DFT results

Q: What does WC give for monoclinic Ti4AlSn in C2/m?
A: The DOS near EF (about ±0.2 eV) is 0.784 states/eV per atom.

Task: estimate the DFT-HSE06 result for tetragonal Zr3Se2 in I4/mmm.
Answer: DOS near EF (about ±0.2 eV) 0.267 states/eV per atom

Task: estimate the DFT-HSE06 result for C15 NbCr2 in Fd-3m (+1.6% uniaxial strain along [001], other dimensions held).
Answer: DOS near EF (about ±0.2 eV) 0.578 states/eV per atom, strain energy per atom 3.171 meV atom⁻¹ and uniaxial stress σ (positive in tension) 4.574 GPa

Task: estimate the DFT-r2SCAN result for bcc barium metal (+3% (001) biaxial strain, out-of-plane dimension fixed).
Answer: DOS near EF (about ±0.2 eV) 1.306 states/eV per atom, mean Fermi velocity ⟨vF⟩ 3.645 10⁵ m/s, direction-averaged Drude plasma frequency 2.676 eV, ωp (basal plane) 2.697 eV, c-axis Drude plasma frequency 2.635 eV and direction-averaged ρλ 28.61 10⁻¹⁶ Ω m²

Q: What does vdW-DF3-opt1 give for Hf5BN4 in I4/m (at 3 GPa)?
A: The DOS near EF (about ±0.2 eV) is 0.253 states/eV per atom.

Task: estimate the mBEEF result for hexagonal TaNiSi in P-62m.
Answer: DOS near EF (about ±0.2 eV) 0.653 states/eV per atom

Q: What does AM05 give for ZrZn2Si in P4/mmm?
A: The DOS near EF (about ±0.2 eV) is 0.268 states/eV per atom and the mean Fermi velocity ⟨vF⟩ is 7.938 10⁵ m/s.

Q: What does DFT (LDA) give for tetragonal Pt4NbV3 in I4/mmm?
A: The DOS near EF (about ±0.2 eV) is 0.696 states/eV per atom.

Q: What does r2SCAN+SOC give for monoclinic HfNb4 in C2/m?
A: The DOS near EF (about ±0.2 eV) is 1.373 states/eV per atom.

Task: estimate the DFT-HSE06 result for ZrRuNiZn in F-43m.
Answer: DOS near EF (about ±0.2 eV) 0.139 states/eV per atom, Voigt–Reuss–Hill shear modulus 72.18 GPa, Hill-averaged Young's modulus 190.4 GPa, elastic stiffness coefficient c11 253.1 GPa, elastic stiffness coefficient c12 136.0 GPa and elastic stiffness coefficient c44 83.03 GPa

Q: What does DFT-r2SCAN give for orthorhombic copper dioxide in Immm?
A: The DOS near EF (about ±0.2 eV) is 0.384 states/eV per atom, the spin polarisation near the Fermi level is -94.23 % and the maximum atom-resolved spin moment is 0.448 μB.

Task: estimate the r2SCAN+rVV10 result for Mg2YCu2 in I4/mmm.
Answer: DOS near EF (about ±0.2 eV) 0.558 states/eV per atom

Task: estimate the DFT-r2SCAN result for orthorhombic Sr2PdGa3 in Pmm2.
Answer: DOS near EF (about ±0.2 eV) 0.547 states/eV per atom, direction-averaged Drude plasma frequency 4.257 eV and direction-averaged ρλ 17.48 10⁻¹⁶ Ω m²

Q: What does DFT-HSE06 give for monoclinic NbTiSiGe3 in C2?
A: The DOS near EF (about ±0.2 eV) is 0.250 states/eV per atom.

Q: What does HSE06+D3(BJ) give for TiMoS4 in R3m (-2.4% uniaxial strain along [1-100], other dimensions held)?
A: The DOS near EF (about ±0.2 eV) is 0.121 states/eV per atom, the strain energy per atom is 7.041 meV atom⁻¹ and the uniaxial stress σ (positive in tension) is -5.609 GPa.

Task: estimate the DFT-PBEsol result for hexagonal La2Pd2SnAs in P-6m2 (pressurized to 2 GPa).
Answer: DOS near EF (about ±0.2 eV) 0.502 states/eV per atom